* boundary diffusion of the substitutional-P/Ni-site-vacancy pair along the Σ3 (112) symmetric tilt boundary with [1-10] tilt axis in CsCl-type NiAl: GGA-PBEsol (remark: not checked against measurements) segregation energy from the same defect in bulk NiAl (negative if bound) -1.12 eV